When PbSrFeBiO6 in F-43m, #216 (at 6 GPa) is calculated with PBEsol (remark: not the ground state), the lattice constant a is 8.014 angstrom, the density is 8.460 g/cm³, the nearest-neighbor distance averaged over all atoms is 2.075 angstrom, the shortest Sr–neighbor distance in the first coordination shell is 2.838 angstrom, the distance from Sr to its farthest first-shell neighbor is 2.838 angstrom and the volumetric strain is -4.114 %. We ran PBE on alpha-LiIO3 (biaxially strained by +2% in the (0001) plane) and found that its lattice constant a is 5.633 angstrom, its lattice constant c is 5.278 angstrom, its density is 4.163 g/cm³, its nearest-neighbor distance averaged over all atoms is 1.888 angstrom, its shortest I–neighbor distance in the first coordination shell is 1.835 angstrom and its distance from I to its farthest first-shell neighbor is 1.835 angstrom. In experiments on unstrained LiIO3 (hexagonal, P63), the density is 4.49 g/cm³ (298 K, X-ray density). In experiments on unstrained LiIO3 (α, P63), a = 5.481, c = 5.171 Å (single crystal). When TaW3Se5Te3 in Pm, #6 is calculated with PBE+D3(BJ), the lattice constant a is 5.873 angstrom, the b lattice parameter is 3.393 angstrom, the lattice constant c is 13.12 angstrom, the density is 9.593 g/cm³, the nearest-neighbor distance averaged over all atoms is 2.589 angstrom and the conventional unit-cell parameter β is 90.14 °. We ran r2SCAN on Ta2S5 in Cmmm, #65 (at 4.5 GPa) and found that its lattice constant a is 4.827 angstrom, its b lattice parameter is 14.37 angstrom, its lattice constant c is 4.694 angstrom, its density is 5.326 g/cm³, its nearest-neighbor distance averaged over all atoms is 2.352 angstrom and its shortest S–neighbor distance in the first coordination shell is 2.314 angstrom. We ran PBE on TiNbMo2 in C2/m, #12 and found that its lattice constant a is 5.632 angstrom, its b lattice parameter is 8.830 angstrom, its lattice constant c is 2.827 angstrom, its density is 8.421 g/cm³, its nearest-neighbor distance averaged over all atoms is 2.724 angstrom and its conventional unit-cell parameter β is 111.1 °. When WMo in Amm2, #38 (-1.5% axial strain in the [010] direction) is calculated with PBEsol, the lattice constant a is 4.463 angstrom, the b lattice parameter is 3.095 angstrom, the lattice constant c is 13.38 angstrom, the density is 15.08 g/cm³, the nearest-neighbor distance averaged over all atoms is 2.711 angstrom and the shortest W–neighbor distance in the first coordination shell is 2.708 angstrom. When Ge5Si3 in Cm, #8 (+3% axial strain in the [100] direction) is calculated with PBEsol, the lattice constant a is 13.49 angstrom, the b lattice parameter is 3.941 angstrom, the lattice constant c is 6.809 angstrom, the density is 4.176 g/cm³, the nearest-neighbor distance averaged over all atoms is 2.413 angstrom and the shortest Si–neighbor distance in the first coordination shell is 2.385 angstrom. When TiSi in Cmmm (+3% biaxial strain in the (010) plane) is calculated with PBEsol, the lattice constant a is 3.744 angstrom, the b lattice parameter is 3.918 angstrom, the lattice constant c is 3.903 angstrom, the density is 4.407 g/cm³, the nearest-neighbor distance averaged over all atoms is 2.704 angstrom and the shortest Ti–neighbor distance in the first coordination shell is 2.704 angstrom. As measured, unstrained TiSi (orthorhombic, Pnma) has a density of 4.34 g/cm³ (printed as specific gravity).